Simulation summary

| Crystal | Symmetry | Method | Theoretical band gap [eV] |
|---|---|---|---|
| Rb3KS2 | P42/mcm | HSE06 | 3.0 |